| Compound | Case | Method | Remark | Transition level below conduction band (0/-2) [eV] |
|---|---|---|---|---|
| interstitial O in amorphous InGaZnO4 | at a site where it rests at charge 0 as a peroxide ion, with O bonded to Zn at 1.97 Å, Zn at 2.02 Å, In at 2.52 Å, and O bonded to Ga at 1.92 Å, In at 2.23 Å | HSE06 (relaxed in HSE06) | a learned potential made the glass; not checked against measurements, and a related check on crystals missed; the RPA puts such levels lower in energy; one site in one model | 0.82 |